| formula | symmetry | case | functional | result | experiment |
|---|---|---|---|---|---|
| ZrVZn | Pmma | - | r2SCAN | theoretical density 6.87 g/cm^3; energy above the convex hull of competing phases 43 meV atom⁻¹; energy of cohesion 4.12 eV/atom; N(E_F) 0.48 per eV per atom | - |
| Zr3N | Cmmm, orthorhombic | - | r2SCAN | theoretical density 6.57 g/cm^3; energy of cohesion 6.51 eV/atom; N(E_F) 0.496 per eV per atom | - |
| CuCoB2O5 | P21/c, monoclinic | - | r2SCAN+U | theoretical density 4.17 g/cm^3; energy above the convex hull of competing phases 67 meV atom⁻¹ | - |
| Sr2MgAlN3 | P21/c, monoclinic | - | r2SCAN | theoretical density 3.99 g/cm^3; energy above the convex hull of competing phases 45 meV atom⁻¹; energy of cohesion 4.37 eV/atom | - |
| BiGeRuO7 | P1, triclinic | - | r2SCAN+rVV10 | theoretical density 6.57 g/cm^3; energy above the convex hull of competing phases 25 meV atom⁻¹; energy of cohesion 4.63 eV/atom; N(E_F) 0.14 per eV per atom | - |
| rocksalt titanium(III) nitride | - | spin polarisation off | r2SCAN | theoretical density 5.42 g/cm^3; energy of cohesion 6.68 eV/atom; N(E_F) 0.407 per eV per atom | TiN (Fm-3m): cohesive energy 305 kcal/mol; TiN (osbornite (halite group), Fm-3m): density 5.25 g/cm³ |
| BaCdO2 | I-42d, tetragonal | - | r2SCAN | theoretical density 6.37 g/cm^3; energy above the convex hull of competing phases 99 meV atom⁻¹; energy of cohesion 4.15 eV/atom | - |
| Mn2Sc2S5 | P2/m, monoclinic | - | r2SCAN | theoretical density 3.29 g/cm^3; energy above the convex hull of competing phases 24 meV atom⁻¹; energy of cohesion 4.96 eV/atom | - |
| ZnRuF7 | P-3, trigonal | - | r2SCAN+rVV10 | theoretical density 4.42 g/cm^3; energy above the convex hull of competing phases -27 meV atom⁻¹; energy of cohesion 3.81 eV/atom | - |
| Ca3TiOS4 | P4/mmm, tetragonal | - | r2SCAN | theoretical density 3.02 g/cm^3; energy above the convex hull of competing phases 240 meV atom⁻¹; energy of cohesion 5.05 eV/atom | - |
| CuGaGeP3 | P-1, triclinic | - | r2SCAN+rVV10 | theoretical density 4.42 g/cm^3; energy above the convex hull of competing phases 40 meV atom⁻¹; energy of cohesion 3.88 eV/atom; N(E_F) 0.14 per eV per atom | - |
| Co5O4(AsO4) | F-43m, cubic | - | r2SCAN+U | theoretical density 5.64 g/cm^3; energy above the convex hull of competing phases 85 meV atom⁻¹ | - |
| Ti17MnO3 | R3m, rhombohedral | - | r2SCAN | theoretical density 4.79 g/cm^3; energy above the convex hull of competing phases 51 meV atom⁻¹; energy of cohesion 5.20 eV/atom; N(E_F) 0.51 per eV per atom | - |
| Ni2Ga2O5 | P4/mmm, tetragonal | - | r2SCAN+U | theoretical density 4.92 g/cm^3; energy above the convex hull of competing phases 402 meV atom⁻¹; N(E_F) 0.10 per eV per atom | - |
| MnRuO3 | R-3, rhombohedral | - | r2SCAN+U | theoretical density 6.23 g/cm^3; energy above the convex hull of competing phases 55 meV atom⁻¹; N(E_F) 0.44 per eV per atom | - |
| La2PtGe2 | P42mc, tetragonal | - | PBEsol | theoretical density 8.59 g/cm^3; N(E_F) 0.76 per eV per atom | - |